Simulation summary

Within HSE06, a (110)-oriented tetragonal Zr$_{2}$TiNbN$_{4}$ surface (space group P4mm, no. 99) (slab thickness = 6.7 Å) (remark: doubtful) is found to have a WF of 2.29 eV.